Calculated properties

1. NbMo (#221): DFT-r2SCAN enthalpy of formation -0.1 eV per atom
2. Ti3Zn2Ge (P4/mmm): LAK magnetic moment per atom 0.5 μB/atom
3. CdSn2I6 (#12), -1% uniaxial strain along [100]: r2SCAN+rVV10 calculated E_g 1.8 eV
4. Cd2SbAsBr2 (#6): HSE06+D3(BJ) average volume per atom 29 Å³/atom
5. MgLaCu2 (#225), +3.6% biaxial strain in the (111) plane: PET-OMAD-S (machine-learned potential) elastic strain energy 8.469 meV per atom, average in-plane normal stress (+ tensile, − compressive) 2.498 GPa
6. CuO (P42/mmc), -1.6% uniaxial strain along [100]: PBEsol+DMFT maximum PM-phase persistent d-shell moment 0.836 μ_B, max. instantaneous d moment 0.940 μ_B
7. Ni6SnAs (#123): DFT-HSE06 electronic DOS in a window of about ±0.2 eV centered on the Fermi energy 0.351 states/eV per atom
8. TaMoAs2 (#44): LDA (VWN) electronic DOS in a window of about ±0.2 eV centered on the Fermi energy 0.371 states/eV per atom, avg. Fermi velocity v_F 4.542 10⁵ m/s
9. MgHfCu2 (P4/mmm): vdW-DF3-opt2 calculated E_g 0.0 eV
10. WRuNi2 (#119): SG4 average volume per atom 12 Å³/atom
11. Pb4SiGe3 (#160): DFT (LDA) average volume per atom 28 Å³/atom
12. SrHfN2 (P4/nmm): optB88-vdW calculated E_g 1.6 eV